DFT results

compound	space group	case	theory	remark	electron affinity [eV]
Ba3Se2Po	P-3m1	(10-10) surface plane, t_film = 12.3 Å	DFT (r2SCAN)	-	2.47
PbFAt	P4/nmm	2D slab, 2-layer	MGGAC	-	4.12
Sr2TeH2	I4/mmm	(100) surface plane, t_film = 12.3 Å	optB88-vdW	-	1.21
Sr2NH	R-3m	(11-20) surface, 13.2 Å film	r²SCAN+rVV10	-	1.40
CaHgSn	P6_3mc	(11-20) surface plane, t_film = 9.6 Å	DFT (r2SCAN)	-	3.46
Ga4AlAs5	Imm2	(100) surface, 6.0 Å film	DFT-PBEsol	-	4.91
LaAuO	R-3m	(11-20) surface plane, t_film = 6.1 Å	DFT-PBEsol	-	2.65
HgIn4As4Se	R3m	(11-20) surface plane, t_film = 8.6 Å	hybrid DFT (HSE06)	-	3.98
scheelite-type NaReO4	-	(001) surface plane, t_film = 11.5 Å	DFT-PBEsol	-	4.56
CsZnBr3	C2/m	(001) surface plane, t_film = 17.4 Å	HSEsol	-	2.13
AgMnSe2	R3m	(11-20) surface plane, t_film = 7.3 Å	DFT-PBEsol	not the ground state	4.88
InGaPAs	Pmm2	(010) surface plane, t_film = 6.1 Å	HISS	-	4.67
In5PAs4	Imm2	(010) surface, 10.7 Å film	mBEEF	-	4.23
MgHg2ZnS4	R3m	(11-20) surface plane, t_film = 6.0 Å	hybrid DFT (HSE06)	-	3.79
CuF3	-	neutral copper-site vacancy in a sheet, cell size N_atoms = 32	hybrid DFT (HSE06)	-	9.02
In3Ga2P4Sb	R3m	(11-20) surface plane, t_film = 6.2 Å	DFT-PBEsol	-	4.76
Te2Se	R3m	sheet, 2 layers	r²SCAN+D4	doubtful	5.37
HfS2	-	Te substituting for S in a sheet, 1 in 24	DFT-PBEsol	-	5.19
Cd3Hg2STe4	R3m	(11-20) surface plane, t_film = 6.8 Å	DFT (r2SCAN)	-	3.90
Hf3TiS5Se3	-	neutral Se vacancy (site 1 of 3) in a sheet, 36-atom cell	HISS	doubtful	4.92
InGa2Al2N5	I4mm	(110) surface, 4.3 Å film	DFT (r2SCAN)	-	3.46
rhombohedral BaBiO3	-	(11-20) surface plane, t_film = 6.2 Å	DFT (r2SCAN)	-	4.29
HgZnS2	-	(110) film, about 8 Å thick (on the ordered crystal's own axes)	vdW-DF2	-	4.81
K2PdS2	Immm	(100) surface plane, t_film = 10.8 Å	r²SCAN+D3(BJ)	-	2.54